Calculated properties

1. Rb₂AgSbS₄ in #14: r2SCAN+rVV10 average volume of rubidium atoms by Bader partitioning 27.3 Å3, average volume of silver atoms by Bader partitioning 23.7 Å3, average volume of antimony atoms by Bader partitioning 18.9 Å3, average volume of sulfur atoms by Bader partitioning 32.4 Å3